Crystal, Symmetry, Case, Functional, Remark, Result, expt.
ordered Ge0.5Si0.5O2, F-43m, -, HSE06@PBE, -, calculated smallest direct gap 6.000 eV, -
NaAs, P4/mmm, -, LDA+SOC, doubtful: it includes the strain energy of another functional's geometry, energy of formation -0.26 eV/atom, "NaAs (P212121): formation enthalpy = -96.2 kJ/mol (single crystal, 298.15 K)"
Sn2Pb6Se7Te, Pm, -, PET-OMAD-S (machine-learned potential), -, volume 28.5 Å³/atom, -
MoW6, Fmmm, -2% biaxial strain in the (010) plane, DFT-PBEsol, -, longest distance from W to its first shell of neighbours 2.744 Å; strain normal to the (010) plane 1.718 %, -